Computed values

At the MACE-MPA-0 (machine-learned potential) level, Co5Ni4CuAg2 (Cm) shows a ΘD (elastic) of 348.2 K.
According to MS0, a (001)-oriented tetragonal yttrium dicarbide surface (No. 139) (15.4-Å-thick slab) (remark: doubtful: it includes the strain energy of another functional's geometry) has a γ_surf of 1.09 J/m^2.
At the HSE06 hybrid DFT level, a (010)-oriented BaCuCrTe3 surface (No. 11) (4.2-Å-thick slab) shows an ionization energy of 4.95 eV.
At the rVV10 level, a neutral zirconium-site vacancy (V_{Zr}) in Zr2Pt3Se10 (No. 164) (45-atom cell, chemical potentials of the pure elements) shows a defect formation enthalpy ΔHf of 6.14 eV.
According to GGA-PBEsol, CdZn4S2Te3 (No. 160) (remark: without LO-TO splitting) has a highest Γ-point phonon frequency of 319 cm⁻¹.
At the r²SCAN+D3(BJ)-ATM level, copper at the magnesium position (Cu_{Mg}) (site 2 of 2) in Mg5Zn3O8 (No. 139) (sublattice concentration 1/10) shows a total spin moment per cell of 1 Bohr magnetons and a highest spin moment of any atom of 0.652 Bohr magnetons.
At the r2SCAN meta-GGA level, Cd2SeTe (No. 122) shows a compression modulus of 46 GPa.
According to rVV10, a sheet of Na2PdCl6 (R-3) (3 layers) has an ionization energy of 7.81 eV.
At the r2SCAN meta-GGA level, a neutral zirconium-site vacancy (V_{Zr}) (15-fold site) in Zr10MnSb5 (No. 5) (32-atom supercell) shows a mean radial shift ⟨Δr⟩ of the defect's first neighbours (negative if inward) of 0.002 Å and a maximum change in position of a host atom of 0.108 Å.
According to GGA-PBEsol, CrZn4 (No. 87) has a softest optical mode frequency at q = 0 (negative if unstable) of 105.8 cm⁻¹.
According to optPBE-vdW, a (010)-oriented film of TiW2NbO8 (slab thickness of about 10 Å, indexed in the ordered cell, O atoms nearest the surface replaced with Se) has an E_vac − EF of 4.92 eV.
At the DD-r²SCANH level, Sr4Se3Te (Pmmm) shows a calculated Eg of 3.36 eV.
According to r²SCAN+D3(BJ), silicon at the titanium position (Si_{Ti}) in 1T-titanium diselenide (sublattice concentration 1/9) has a substitution energy E_sub of 3.20 eV.
According to HSE06 hybrid DFT, a neutral Sr vacancy in SrPdZnGa (R3m) (32-atom cell, from the pure elements) (remark: doubtful: it includes the strain energy of another functional's geometry) has a defect formation enthalpy ΔHf of 2.51 eV.
According to r2SCAN meta-GGA, a (001)-oriented IrAl2 surface (No. 63) (7.1-Å-thick slab) has a γ_surf of 1.82 J/m^2.
At the mBEEF level, a (100)-oriented SrPd2P4 surface (No. 139) (10.3-Å-thick slab) shows a density of states within about 0.2 eV of the Fermi energy of 0.132 states/eV per atom.
According to DFT-LDA, SrReF6 (No. 225) (remark: doubtful) has a CBM effective mass of 3.50 m₀.
At the TASK level, tantalum at the molybdenum position (Ta_{Mo}) (site 1 of 2) in SrCaMo2O8 (No. 119) (sublattice concentration 1/8) shows a total spin moment per cell of 1 Bohr magnetons and a highest spin moment of any atom of 0.220 Bohr magnetons.
At the HSE06 hybrid DFT level, a neutral oxygen-site vacancy (V_{O}) (site 1 of 2) in Cd2OS (No. 8) (32-atom cell, chemical potentials of the pure elements) shows a defect formation enthalpy ΔHf of 2.74 eV.
According to GGA-PBEsol, phosphorus at the nitrogen position (P_{N}) (next to 1 Al and 3 Ga) in InGa3Al2N6 (No. 157) (sublattice concentration 1/18) has a substitution energy E_sub of 2.20 eV.
At the r2SCAN meta-GGA level, SnHg3S4 (No. 121) shows a CBM effective mass of 0.31 m₀.
At the HISS level, palladium at the niobium position (Pd_{Nb}) in NbIr (No. 123) (sublattice concentration 1/16) shows a density of states within about 0.4 eV of the Fermi energy of 0.478 states/eV per atom.
According to HSE06 hybrid DFT, Sr4Au6AlGa (No. 42) has a calculated Eg of 0.00 eV.
At the PET-OMat-S (machine-learned potential) level, a neutral tin-on-silicon antisite defect (Sn_{Si}) (site 5 of 5) in Si5GeSn4 (No. 44) (30-atom cell, chemical potentials of the pure elements) shows a defect formation enthalpy ΔHf of -0.01 eV.
At the HSE06 hybrid DFT level, a (100)-oriented CaPdPtGe2 surface (No. 119) (4.3-Å-thick slab) (remark: doubtful: it includes the strain energy of another functional's geometry) shows a γ_surf of 0.92 J/m^2.
At the HISS level, a sheet of TaWSe4 (Pmma) (2 layers) shows a density of states within about 0.2 eV of the Fermi energy of 0.354 states/eV per atom.
According to GGA-PBEsol, a (001) film of EuVO4 (about 11 Å thick, with S for the outermost O) (remark: doubtful: the k-mesh, or the interpolation on it, may be too coarse) has a net spin moment of 1.08 μB/atom.
At the LAK level, Pb3ZrTiSnO9 (No. 8) shows an E_f of -2.40 eV atom⁻¹.
At the GGA-PBEsol level, a neutral niobium interstitial (Nb_{i}) in Y2TaNbSi2 (No. 115) (24-atom cell, chemical potentials of the pure elements) shows a defect formation enthalpy ΔHf of 4.03 eV.
According to PBEsol+D3(BJ), Ga4Se3S (No. 31) has a calculated widest band gap in the vicinity of the Fermi level of 0.993 eV and a calculated energy gap between occupied and unoccupied states of 0.993 eV.
According to HSE06 hybrid DFT, a (110)-oriented MnCo2Ga8 surface (No. 65) (12.8-Å-thick slab) has a density of states within about 0.2 eV of the Fermi energy of 0.314 states/eV per atom, a near-EF spin polarization of 15.70 % and a highest spin moment of any atom of 3.381 Bohr magnetons.
At the DFT-LDA level, Ta6GeSe11 (No. 189) (dopants on nearby sites) (remark: doubtful: it includes the strain energy of another functional's geometry) shows a pairwise interaction energy ΔE_int (positive = repulsive) of -0.456 eV.